Relaxed structures from a DFT study of a neutral Ga atom on Si's site in clean Si(001)-2×1, with its top layer of As

They can include metastable forms and reference structures, such as a clean host or a free molecule. Learned potentials proposed many of the starting structures, and made any amorphous part.

A slab (As16GaH32Si207, net moment 1 μB), relaxed in r2SCAN+rVV10 with the first 64 atoms held:
256
Lattice="15.3748 0 0 0 15.3748 0 0 0 32.5" pbc="T T F"
H 1.133 1.922 6
H 2.711 1.922 6
H 4.977 1.922 6
H 6.554 1.922 6
H 8.82 1.922 6
H 10.398 1.922 6
H 12.664 1.922 6
H 14.242 1.922 6
H 1.133 5.766 6
H 2.711 5.766 6
H 4.977 5.766 6
H 6.554 5.766 6
H 8.82 5.766 6
H 10.398 5.766 6
H 12.664 5.766 6
H 14.242 5.766 6
H 1.133 9.609 6
H 2.711 9.609 6
H 4.977 9.609 6
H 6.554 9.609 6
H 8.82 9.609 6
H 10.398 9.609 6
H 12.664 9.609 6
H 14.242 9.609 6
H 1.133 13.453 6
H 2.711 13.453 6
H 4.977 13.453 6
H 6.554 13.453 6
H 8.82 13.453 6
H 10.398 13.453 6
H 12.664 13.453 6
H 14.242 13.453 6
Si 0 1.922 6.968
Si 3.844 1.922 6.968
Si 7.687 1.922 6.968
Si 11.531 1.922 6.968
Si 0 5.766 6.968
Si 3.844 5.766 6.968
Si 7.687 5.766 6.968
Si 11.531 5.766 6.968
Si 0 9.609 6.968
Si 3.844 9.609 6.968
Si 7.687 9.609 6.968
Si 11.531 9.609 6.968
Si 0 13.453 6.968
Si 3.844 13.453 6.968
Si 7.687 13.453 6.968
Si 11.531 13.453 6.968
Si 0 0 8.327
Si 3.844 0 8.327
Si 7.687 0 8.327
Si 11.531 0 8.327
Si 0 3.844 8.327
Si 3.844 3.844 8.327
Si 7.687 3.844 8.327
Si 11.531 3.844 8.327
Si 0 7.687 8.327
Si 3.844 7.687 8.327
Si 7.687 7.687 8.327
Si 11.531 7.687 8.327
Si 0 11.531 8.327
Si 3.844 11.531 8.327
Si 7.687 11.531 8.327
Si 11.531 11.531 8.327
Si 1.923 0 9.678
Si 5.766 0 9.689
Si 9.609 0 9.68
Si 13.452 0 9.689
Si 1.922 3.844 9.68
Si 5.765 3.844 9.689
Si 9.609 3.844 9.68
Si 13.453 3.844 9.689
Si 1.923 7.687 9.68
Si 5.765 7.687 9.689
Si 9.609 7.687 9.681
Si 13.453 7.687 9.689
Si 1.923 11.53 9.68
Si 5.765 11.53 9.689
Si 9.609 11.53 9.68
Si 13.453 11.53 9.689
Si 1.922 1.921 11.033
Si 9.608 1.922 11.035
Si 1.922 5.766 11.036
Si 9.608 5.765 11.036
Si 1.922 9.608 11.036
Si 9.608 9.609 11.036
Si 1.922 13.454 11.033
Si 9.608 13.453 11.034
Si 5.766 1.922 11.051
Si 13.45 1.922 11.05
Si 5.766 5.765 11.051
Si 13.451 5.766 11.052
Si 5.766 9.609 11.051
Si 13.451 9.609 11.051
Si 5.765 13.452 11.051
Si 13.45 13.453 11.05
Si 0.01 1.919 12.397
Si 3.835 1.922 12.401
Si 7.696 1.922 12.402
Si 11.519 1.922 12.402
Si 0.009 5.765 12.401
Si 3.836 5.766 12.404
Si 7.696 5.766 12.404
Si 11.52 5.765 12.404
Si 0.009 9.608 12.401
Si 3.836 9.608 12.404
Si 7.696 9.608 12.403
Si 11.52 9.608 12.404
Si 0.01 13.455 12.396
Si 3.835 13.453 12.401
Si 7.696 13.452 12.402
Si 11.518 13.451 12.402
Si 0.01 -0.001 13.758
Si 3.825 0 13.76
Si 7.698 -0.001 13.761
Si 11.512 0 13.76
Si 0.016 3.839 13.753
Si 3.827 3.844 13.761
Si 7.702 3.843 13.763
Si 11.513 3.843 13.763
Si 0.012 7.687 13.76
Si 3.829 7.687 13.766
Si 7.703 7.687 13.764
Si 11.514 7.687 13.764
Si 0.015 11.535 13.753
Si 3.826 11.531 13.761
Si 7.701 11.53 13.763
Si 11.512 11.53 13.762
Si 1.916 -0.001 15.148
Si 5.762 0 15.088
Si 13.448 -0.001 15.087
Si 1.919 3.841 15.148
Si 5.765 3.842 15.091
Si 13.456 3.836 15.08
Si 5.77 7.686 15.099
Si 13.452 7.686 15.091
Si 1.919 11.531 15.148
Si 5.765 11.532 15.091
Si 13.456 11.535 15.079
Si 9.604 -0.001 15.151
Si 9.606 3.848 15.156
Si 1.92 7.686 15.152
Si 9.607 7.686 15.157
Si 9.606 11.525 15.156
Si 5.758 1.92 16.437
Si 13.446 1.92 16.433
Si 5.761 5.762 16.442
Si 13.455 5.754 16.424
Si 5.76 9.612 16.441
Si 13.455 9.619 16.424
Si 5.757 13.454 16.436
Si 13.446 13.452 16.433
Si 1.915 1.92 16.52
Si 9.602 1.922 16.523
Si 1.918 5.762 16.52
Si 9.609 5.769 16.534
Si 1.917 9.611 16.52
Si 9.609 9.604 16.534
Si 1.914 13.453 16.52
Si 9.602 13.451 16.522
Si 3.88 1.92 17.837
Si 7.634 1.92 17.838
Si 11.569 1.921 17.836
Si 15.321 1.919 17.835
Si 3.883 5.764 17.84
Si 11.59 5.766 17.831
Si 15.326 5.762 17.833
Si 3.882 9.608 17.84
Si 11.59 9.605 17.831
Si 15.325 9.609 17.833
Si 11.569 13.45 17.836
Si 3.879 13.452 17.836
Si 7.634 13.453 17.838
Si 15.321 13.452 17.835
Si 7.642 5.769 17.856
Si 7.641 9.604 17.855
Si 3.897 -0.001 19.196
Si 7.609 -0.001 19.198
Si 3.897 3.84 19.197
Si 7.611 3.839 19.203
Si 11.585 3.845 19.194
Si 15.3 3.841 19.193
Si 3.889 7.686 19.198
Si 7.556 7.687 19.21
Si 11.631 7.686 19.173
Si 15.312 7.685 19.191
Si 3.896 11.532 19.197
Si 7.61 11.534 19.201
Si 11.584 11.527 19.193
Si 15.3 11.53 19.193
Si 11.585 15.373 19.194
Si 15.299 15.373 19.194
Si 1.909 3.841 20.421
Si 9.602 3.814 20.43
Si 1.91 7.686 20.42
Ga 9.637 7.684 20.407
Si 1.908 11.53 20.421
Si 9.601 11.556 20.428
Si 1.91 15.373 20.422
Si 9.598 15.372 20.421
Si 5.75 3.841 20.686
Si 13.441 3.839 20.678
Si 5.726 7.686 20.693
Si 13.463 7.685 20.663
Si 5.749 11.53 20.685
Si 13.441 11.531 20.678
Si 5.751 15.373 20.686
Si 13.441 15.372 20.681
Si 1.907 1.92 21.725
Si 9.592 1.904 21.728
Si 9.557 5.732 21.705
Si 1.902 5.764 21.724
Si 1.902 9.607 21.724
Si 9.556 9.639 21.704
Si 1.907 13.451 21.725
Si 9.591 13.466 21.728
Si 5.749 1.919 22.096
Si 13.439 1.92 22.091
Si 5.742 5.76 22.099
Si 13.431 5.766 22.079
Si 5.741 9.612 22.099
Si 13.431 9.604 22.078
Si 5.748 13.452 22.096
Si 13.438 13.451 22.09
Si 0.16 1.918 23.25
Si 0.152 5.762 23.245
Si 11.323 5.757 23.224
Si 0.151 9.608 23.245
Si 11.322 9.61 23.222
Si 0.16 13.452 23.25
Si 3.65 1.92 23.254
Si 7.846 1.918 23.257
Si 11.341 1.914 23.253
Si 7.84 5.744 23.253
Si 3.643 5.761 23.254
Si 3.643 9.61 23.254
Si 7.839 9.624 23.252
Si 3.649 13.451 23.254
Si 7.845 13.451 23.257
Si 11.34 13.454 23.252
As 10.857 7.684 24.637
As 0.621 3.841 24.675
As 3.174 3.841 24.681
As 8.307 3.829 24.699
As 10.867 3.839 24.668
As 0.617 7.685 24.671
As 3.17 7.685 24.677
As 8.306 7.685 24.664
As 0.621 11.529 24.675
As 3.173 11.53 24.681
As 8.306 11.54 24.698
As 10.867 11.528 24.666
As 0.628 15.372 24.678
As 3.18 15.373 24.681
As 8.313 15.372 24.685
As 10.871 15.371 24.684

A slab (As16GaH32Si207, net moment 1 μB), relaxed in r2SCAN+rVV10 with the first 64 atoms held:
256
Lattice="15.3748 0 0 0 15.3748 0 0 0 32.5" pbc="T T F"
H 1.133 1.922 6
H 2.711 1.922 6
H 4.977 1.922 6
H 6.554 1.922 6
H 8.82 1.922 6
H 10.398 1.922 6
H 12.664 1.922 6
H 14.242 1.922 6
H 1.133 5.766 6
H 2.711 5.766 6
H 4.977 5.766 6
H 6.554 5.766 6
H 8.82 5.766 6
H 10.398 5.766 6
H 12.664 5.766 6
H 14.242 5.766 6
H 1.133 9.609 6
H 2.711 9.609 6
H 4.977 9.609 6
H 6.554 9.609 6
H 8.82 9.609 6
H 10.398 9.609 6
H 12.664 9.609 6
H 14.242 9.609 6
H 1.133 13.453 6
H 2.711 13.453 6
H 4.977 13.453 6
H 6.554 13.453 6
H 8.82 13.453 6
H 10.398 13.453 6
H 12.664 13.453 6
H 14.242 13.453 6
Si 0 1.922 6.968
Si 3.844 1.922 6.968
Si 7.687 1.922 6.968
Si 11.531 1.922 6.968
Si 0 5.766 6.968
Si 3.844 5.766 6.968
Si 7.687 5.766 6.968
Si 11.531 5.766 6.968
Si 0 9.609 6.968
Si 3.844 9.609 6.968
Si 7.687 9.609 6.968
Si 11.531 9.609 6.968
Si 0 13.453 6.968
Si 3.844 13.453 6.968
Si 7.687 13.453 6.968
Si 11.531 13.453 6.968
Si 0 0 8.327
Si 3.844 0 8.327
Si 7.687 0 8.327
Si 11.531 0 8.327
Si 0 3.844 8.327
Si 3.844 3.844 8.327
Si 7.687 3.844 8.327
Si 11.531 3.844 8.327
Si 0 7.687 8.327
Si 3.844 7.687 8.327
Si 7.687 7.687 8.327
Si 11.531 7.687 8.327
Si 0 11.531 8.327
Si 3.844 11.531 8.327
Si 7.687 11.531 8.327
Si 11.531 11.531 8.327
Si 1.92 0 9.678
Si 5.766 0 9.689
Si 9.61 0 9.68
Si 13.453 0 9.689
Si 1.921 3.844 9.68
Si 5.766 3.844 9.689
Si 9.609 3.845 9.68
Si 13.453 3.844 9.689
Si 1.921 7.688 9.68
Si 5.766 7.688 9.689
Si 9.609 7.688 9.681
Si 13.453 7.688 9.689
Si 1.921 11.531 9.68
Si 5.766 11.531 9.689
Si 9.61 11.531 9.68
Si 13.453 11.531 9.689
Si 1.921 1.921 11.033
Si 9.611 1.922 11.034
Si 1.922 5.766 11.036
Si 9.61 5.766 11.036
Si 1.922 9.609 11.036
Si 9.61 9.609 11.036
Si 1.921 13.454 11.033
Si 9.611 13.453 11.035
Si 5.768 1.922 11.05
Si 13.453 1.923 11.051
Si 5.767 5.766 11.051
Si 13.453 5.766 11.051
Si 5.767 9.609 11.051
Si 13.453 9.61 11.051
Si 5.768 13.453 11.05
Si 13.453 13.453 11.051
Si 0.009 1.922 12.401
Si 3.834 1.92 12.396
Si 7.7 1.923 12.402
Si 11.523 1.923 12.402
Si 0.008 5.767 12.404
Si 3.834 5.767 12.401
Si 7.698 5.767 12.404
Si 11.522 5.767 12.403
Si 0.008 9.609 12.404
Si 3.834 9.61 12.401
Si 7.698 9.609 12.404
Si 11.522 9.609 12.403
Si 0.009 13.453 12.401
Si 3.834 13.456 12.397
Si 7.7 13.453 12.402
Si 11.523 13.453 12.402
Si 0.019 0 13.76
Si 3.833 0.001 13.758
Si 7.707 0 13.76
Si 11.52 0.001 13.761
Si 0.017 3.844 13.761
Si 3.828 3.84 13.753
Si 7.706 3.844 13.762
Si 11.517 3.845 13.762
Si 0.014 7.688 13.766
Si 3.832 7.688 13.76
Si 7.704 7.688 13.764
Si 11.516 7.688 13.764
Si 0.017 11.531 13.761
Si 3.828 11.536 13.753
Si 7.706 11.531 13.763
Si 11.517 11.531 13.763
Si 1.927 0.001 15.148
Si 5.77 0.002 15.087
Si 13.457 0 15.088
Si 1.925 3.844 15.148
Si 5.762 3.839 15.079
Si 13.453 3.843 15.091
Si 5.766 7.689 15.091
Si 13.449 7.688 15.099
Si 1.924 11.534 15.148
Si 5.762 11.538 15.08
Si 13.453 11.533 15.091
Si 9.614 0.001 15.151
Si 9.613 3.85 15.156
Si 1.924 7.689 15.152
Si 9.611 7.689 15.157
Si 9.613 11.527 15.156
Si 5.773 1.923 16.433
Si 13.462 1.921 16.436
Si 5.764 5.756 16.424
Si 13.459 5.763 16.441
Si 5.763 9.621 16.424
Si 13.457 9.613 16.442
Si 5.772 13.455 16.433
Si 13.461 13.455 16.437
Si 1.93 1.922 16.52
Si 9.617 1.924 16.522
Si 1.927 5.764 16.52
Si 9.61 5.771 16.534
Si 1.926 9.613 16.52
Si 9.609 9.606 16.534
Si 1.929 13.455 16.52
Si 9.616 13.453 16.523
Si 3.897 1.923 17.835
Si 7.649 1.925 17.836
Si 11.585 1.922 17.838
Si 15.339 1.923 17.836
Si 3.894 5.766 17.833
Si 7.629 5.77 17.831
Si 15.336 5.767 17.84
Si 3.893 9.613 17.833
Si 7.629 9.609 17.832
Si 15.335 9.611 17.84
Si 3.897 13.456 17.835
Si 7.649 13.454 17.836
Si 11.584 13.454 17.838
Si 15.339 13.455 17.837
Si 11.578 5.771 17.855
Si 11.576 9.606 17.857
Si 3.919 0.002 19.194
Si 7.633 0.002 19.194
Si 11.609 0.001 19.198
Si 15.322 0.001 19.196
Si 3.919 3.845 19.193
Si 7.634 3.848 19.193
Si 11.609 3.84 19.201
Si 15.323 3.843 19.197
Si 3.906 7.69 19.191
Si 7.588 7.688 19.173
Si 11.662 7.687 19.21
Si 15.33 7.689 19.198
Si 3.918 11.534 19.193
Si 7.634 11.53 19.194
Si 11.607 11.536 19.203
Si 15.322 11.535 19.197
Si 1.934 0.002 20.422
Si 9.621 0.003 20.421
Si 1.935 3.845 20.421
Si 9.618 3.819 20.428
Si 1.934 7.689 20.42
Ga 9.581 7.693 20.407
Si 1.935 11.534 20.421
Si 9.616 11.562 20.43
Si 5.778 0.003 20.681
Si 13.467 0.002 20.685
Si 5.778 3.844 20.678
Si 13.469 3.845 20.685
Si 5.755 7.691 20.663
Si 13.492 7.689 20.693
Si 5.777 11.536 20.678
Si 13.468 11.534 20.686
Si 1.937 1.924 21.725
Si 9.628 1.909 21.727
Si 9.663 5.737 21.703
Si 1.942 5.768 21.723
Si 1.941 9.611 21.724
Si 9.66 9.643 21.706
Si 1.936 13.455 21.725
Si 9.627 13.471 21.729
Si 5.78 1.924 22.09
Si 13.47 1.923 22.096
Si 5.788 5.771 22.077
Si 13.478 5.763 22.099
Si 5.787 9.609 22.079
Si 13.476 9.616 22.099
Si 5.78 13.456 22.091
Si 13.469 13.456 22.096
Si 3.684 1.923 23.25
Si 3.693 5.767 23.245
Si 7.896 5.767 23.222
Si 3.692 9.613 23.245
Si 7.895 9.619 23.225
Si 3.683 13.457 23.25
Si 0.194 1.924 23.254
Si 7.878 1.922 23.251
Si 11.373 1.924 23.256
Si 0.201 5.765 23.254
Si 11.38 5.752 23.252
Si 0.2 9.614 23.253
Si 11.378 9.631 23.253
Si 0.194 13.455 23.254
Si 7.877 13.462 23.253
Si 11.372 13.457 23.257
As 8.361 7.692 24.637
As 0.663 0.002 24.681
As 3.216 0.003 24.678
As 8.347 0.005 24.684
As 10.905 0.004 24.684
As 0.671 3.845 24.681
As 3.223 3.846 24.675
As 8.351 3.848 24.665
As 10.912 3.835 24.697
As 0.673 7.69 24.677
As 3.226 7.69 24.671
As 10.912 7.691 24.664
As 0.67 11.534 24.681
As 3.222 11.534 24.675
As 8.351 11.537 24.669
As 10.912 11.547 24.699

A slab (As16GaH32Si207, net moment 1 μB), relaxed in r2SCAN+rVV10 with the first 64 atoms held:
256
Lattice="15.3748 0 0 0 15.3748 0 0 0 32.5" pbc="T T F"
H 1.133 1.922 6
H 2.711 1.922 6
H 4.977 1.922 6
H 6.554 1.922 6
H 8.82 1.922 6
H 10.398 1.922 6
H 12.664 1.922 6
H 14.242 1.922 6
H 1.133 5.766 6
H 2.711 5.766 6
H 4.977 5.766 6
H 6.554 5.766 6
H 8.82 5.766 6
H 10.398 5.766 6
H 12.664 5.766 6
H 14.242 5.766 6
H 1.133 9.609 6
H 2.711 9.609 6
H 4.977 9.609 6
H 6.554 9.609 6
H 8.82 9.609 6
H 10.398 9.609 6
H 12.664 9.609 6
H 14.242 9.609 6
H 1.133 13.453 6
H 2.711 13.453 6
H 4.977 13.453 6
H 6.554 13.453 6
H 8.82 13.453 6
H 10.398 13.453 6
H 12.664 13.453 6
H 14.242 13.453 6
Si 0 1.922 6.968
Si 3.844 1.922 6.968
Si 7.687 1.922 6.968
Si 11.531 1.922 6.968
Si 0 5.766 6.968
Si 3.844 5.766 6.968
Si 7.687 5.766 6.968
Si 11.531 5.766 6.968
Si 0 9.609 6.968
Si 3.844 9.609 6.968
Si 7.687 9.609 6.968
Si 11.531 9.609 6.968
Si 0 13.453 6.968
Si 3.844 13.453 6.968
Si 7.687 13.453 6.968
Si 11.531 13.453 6.968
Si 0 0 8.327
Si 3.844 0 8.327
Si 7.687 0 8.327
Si 11.531 0 8.327
Si 0 3.844 8.327
Si 3.844 3.844 8.327
Si 7.687 3.844 8.327
Si 11.531 3.844 8.327
Si 0 7.687 8.327
Si 3.844 7.687 8.327
Si 7.687 7.687 8.327
Si 11.531 7.687 8.327
Si 0 11.531 8.327
Si 3.844 11.531 8.327
Si 7.687 11.531 8.327
Si 11.531 11.531 8.327
Si 1.922 -0.001 9.68
Si 5.765 -0.001 9.689
Si 9.608 -0.001 9.681
Si 1.923 3.843 9.682
Si 5.765 3.843 9.689
Si 9.609 3.843 9.681
Si 13.454 3.842 9.689
Si 1.923 7.687 9.682
Si 5.765 7.686 9.689
Si 9.609 7.686 9.681
Si 13.454 7.687 9.689
Si 1.922 11.532 9.68
Si 5.765 11.53 9.689
Si 9.608 11.53 9.68
Si 13.454 11.533 9.686
Si 13.454 15.372 9.687
Si 1.919 1.921 11.035
Si 9.607 1.921 11.036
Si 13.455 1.918 11.046
Si 1.922 5.765 11.038
Si 9.608 5.765 11.036
Si 1.918 9.61 11.034
Si 9.606 9.609 11.035
Si 13.453 9.612 11.045
Si 1.918 13.453 11.036
Si 9.605 13.452 11.036
Si 5.765 1.921 11.052
Si 5.766 5.765 11.052
Si 13.452 5.765 11.05
Si 5.764 9.609 11.051
Si 5.762 13.452 11.052
Si 13.448 13.452 11.051
Si 0.008 1.919 12.402
Si 3.834 1.917 12.402
Si 7.695 1.923 12.405
Si 11.526 1.915 12.394
Si 0.01 5.763 12.404
Si 3.839 5.764 12.409
Si 7.696 5.764 12.406
Si 11.523 5.764 12.403
Si 0.007 9.609 12.401
Si 3.832 9.612 12.4
Si 7.694 9.605 12.405
Si 11.525 9.613 12.393
Si 0.004 13.451 12.402
Si 3.831 13.453 12.403
Si 7.692 13.451 12.403
Si 11.516 13.451 12.403
Si 11.518 3.832 13.75
Si 11.516 7.696 13.75
Si 3.822 -0.001 13.764
Si 7.695 -0.001 13.762
Si 11.508 -0.001 13.761
Si 0.011 3.84 13.761
Si 3.823 3.839 13.763
Si 7.703 3.844 13.767
Si 0.009 7.688 13.761
Si 3.821 7.692 13.761
Si 7.701 7.685 13.766
Si 0.006 11.53 13.761
Si 3.821 11.531 13.763
Si 7.694 11.529 13.762
Si 11.507 11.529 13.761
Si 0.007 15.373 13.761
Si 5.759 -0.001 15.094
Si 5.766 3.842 15.099
Si 9.623 3.844 15.144
Si 13.449 3.84 15.088
Si 5.764 7.685 15.096
Si 9.621 7.681 15.143
Si 13.448 7.685 15.088
Si 5.758 11.529 15.092
Si 13.443 11.528 15.089
Si 13.444 15.371 15.089
Si 9.601 0 15.152
Si 1.919 3.841 15.155
Si 1.917 7.684 15.154
Si 1.912 11.529 15.15
Si 9.6 11.525 15.152
Si 1.913 15.372 15.151
Si 5.757 1.919 16.444
Si 13.44 1.919 16.436
Si 5.715 5.765 16.424
Si 13.451 5.762 16.434
Si 5.754 9.609 16.442
Si 13.438 9.606 16.435
Si 5.753 13.451 16.438
Si 13.44 13.45 16.436
Si 1.911 1.918 16.524
Si 9.592 1.925 16.522
Si 1.903 5.763 16.526
Si 9.614 5.763 16.498
Si 1.908 9.609 16.523
Si 9.59 9.601 16.521
Si 1.91 13.451 16.523
Si 9.595 13.45 16.52
Si 3.876 1.919 17.841
Si 11.56 1.917 17.834
Si 15.316 1.917 17.837
Si 3.871 5.762 17.84
Si 11.571 5.76 17.816
Si 15.318 5.761 17.839
Si 3.875 9.605 17.84
Si 11.559 9.605 17.833
Si 15.314 9.605 17.837
Si 3.875 13.449 17.839
Si 7.629 13.449 17.841
Si 11.561 13.448 17.835
Si 15.316 13.449 17.837
Si 7.633 1.903 17.856
Ga 7.659 5.761 17.859
Si 7.631 9.62 17.854
Si 3.891 3.839 19.201
Si 7.574 3.81 19.207
Si 11.566 3.844 19.185
Si 15.29 3.839 19.196
Si 3.889 7.685 19.201
Si 7.57 7.715 19.206
Si 11.564 7.678 19.184
Si 15.288 7.684 19.196
Si 3.89 11.528 19.199
Si 7.601 11.539 19.198
Si 11.576 11.526 19.193
Si 15.293 11.527 19.197
Si 3.891 15.371 19.2
Si 7.602 15.359 19.199
Si 11.577 15.371 19.193
Si 15.294 15.371 19.197
Si 1.902 3.837 20.423
Si 9.58 3.829 20.415
Si 1.9 7.685 20.423
Si 9.577 7.689 20.413
Si 1.903 11.526 20.425
Si 9.591 11.526 20.422
Si 1.904 15.369 20.425
Si 9.592 15.368 20.423
Si 5.743 3.82 20.699
Si 13.425 3.838 20.674
Si 5.741 7.701 20.699
Si 13.424 7.683 20.674
Si 5.744 11.527 20.689
Si 13.432 11.526 20.679
Si 5.745 15.369 20.69
Si 13.433 15.369 20.68
Si 1.901 1.916 21.729
Si 9.588 1.915 21.726
Si 1.898 5.761 21.725
Si 9.571 5.76 21.706
Si 1.9 9.606 21.73
Si 9.586 9.604 21.724
Si 1.899 13.448 21.729
Si 9.588 13.447 21.727
Si 5.73 1.909 22.112
Si 13.428 1.918 22.087
Si 5.738 5.761 22.089
Si 13.424 5.76 22.082
Si 5.729 9.613 22.111
Si 13.427 9.603 22.087
Si 5.738 13.448 22.1
Si 13.43 13.448 22.089
Si 0.149 1.916 23.249
Si 0.147 5.76 23.245
Si 7.836 5.76 23.245
Si 11.323 5.759 23.234
Si 0.148 9.604 23.249
Si 3.636 1.908 23.269
Si 7.839 1.913 23.251
Si 11.335 1.911 23.253
Si 3.642 5.76 23.253
Si 3.635 9.612 23.269
Si 7.838 9.605 23.25
Si 11.333 9.605 23.251
Si 0.149 13.447 23.25
Si 3.638 13.448 23.262
Si 7.84 13.447 23.252
Si 11.335 13.446 23.252
As 0.611 3.839 24.675
As 3.164 3.84 24.683
As 8.309 3.839 24.674
As 10.86 3.84 24.665
As 0.61 7.681 24.675
As 3.163 7.681 24.683
As 8.308 7.681 24.674
As 10.859 7.678 24.665
As 0.605 11.527 24.68
As 3.157 11.53 24.692
As 8.311 11.525 24.68
As 10.866 11.525 24.678
As 0.605 15.368 24.68
As 3.158 15.365 24.692
As 8.311 15.368 24.68
As 10.867 15.366 24.679
